First-principles data

Formula	Space group	System	Method	Remark	Result
Ba2NI	R-3m	-	DFT (r2SCAN)	-	V/N 31.9 Å3/atom
LuNa2GaS4	I-4	in the unit cell of LuAg2GaS4	PET-OMat-S (machine-learned potential)	-	minimum optical phonon frequency ω_min at the Γ point (imaginary modes negative) 45.47 cm-1
cinnabar (mercuric sulfide)	P3_221	+0.75% uniaxial strain parallel to [0001]	r²SCAN+D3(BJ)	-	mean transverse strain ε_trans -0.250 %
ordered LiAlS0.5Se1.5	C2	-	mTASK	-	me* 0.42 m_e
ordered Mg0.25Cd0.75S0.75Se0.25	P3m1	(0001) in-plane biaxial strain of -2.4%	AM05	-	V/N 24.7 Å3/atom
Hf2Zr3Rh	R-3m	-	hybrid DFT (HSE06)	-	calculated Eg 0.00 eV
Ga2BP3	Cmc21	-	hybrid DFT (HSE06)	-	calculated direct band gap 2.283 eV
Ag2AsPN4	I-4	-	hybrid DFT (HSE06)	doubtful	hole eff. mass (directional harmonic avg.) 1.347 m_e
Ba2IrNiO6	Fm-3m	+3% biaxial strain in the (001) plane, other dimensions held	DFT (PBEsol)	-	minimum optical phonon frequency ω_min at the Γ point (imaginary modes negative) 91.04 cm-1
ordered Sc0.2Al0.8N	I-4m2	-2.25% uniaxial strain parallel to [100]	DFT (PBEsol)	without LO-TO splitting	highest phonon wavenumber at q = 0 (without LO–TO splitting) 831 cm-1
Ti3MnFe2	P4/mmm	at a pressure of 8 GPa	DFT (PBEsol)	without LO-TO splitting	highest phonon wavenumber at q = 0 (without LO–TO splitting) 388 cm-1
TaWNb8	P-1	-	BEEF-vdW	-	V/N 18.0 Å3/atom
AgHg2TlTe4	I-42m	-	DFT (PBEsol)	without LO-TO splitting	highest phonon wavenumber at q = 0 (without LO–TO splitting) 145 cm-1
TaAu	P4/nmm	2 + 2 superlattice	DFT (PBEsol)	-	V/N 17.2 Å3/atom
LiTi2Ir3	P4/mmm	-	vdW-DF	-	density of states within about 0.2 eV of the Fermi energy 0.372 states/eV per atom
Rb4H2ClBr	P2/m	at a pressure of 6 GPa	DFT (r2SCAN)	-	minimum optical phonon frequency ω_min at the Γ point (imaginary modes negative) 23.10 cm-1
SiC3O8	C2	-	DFT (PBEsol)	-	low-frequency dielectric constant 6.6
Pb2AlTaO6	Fm-3m	at 4.5 GPa	hybrid DFT (HSE06)	-	minimum optical phonon frequency ω_min at the Γ point (imaginary modes negative) 40.49 cm-1
MnNi5	Cmmm	-	MACE-MPA-0 (machine-learned potential)	-	GH 91.11 GPa; Young's modulus E in the Hill approximation 234.5 GPa; ν (Hill average) 0.287; polycrystalline longitudinal sound velocity 5.969 km s⁻¹; shear sound speed (polycrystalline) 3.262 km s⁻¹; elastic-constant Debye temperature TD 483.2 K
Mg3WAs3	Cmcm	-	PET-MAD-S 1.6 (machine-learned potential)	-	minimum optical phonon frequency ω_min at the Γ point (imaginary modes negative) -87.76 cm-1
HfZr3N	Pm-3m	-	DFT (r2SCAN)	-	heat of formation -0.79 eV/atom
Li2MgZnAs2	P-4m2	-	DFT (PBEsol)	-	V/N 18.2 Å3/atom
Ti2Rh2CoNi3	Fmmm	-	DFT (LDA)	-	density of states within about 0.4 eV of the Fermi energy 0.994 states/eV per atom; spin polarisation near the Fermi level -14.02 %; highest spin moment of any atom 0.560 μ_B
Pd3Ga2B	Pmm2	-	r²SCAN+SOC	-	calculated Eg 0.00 eV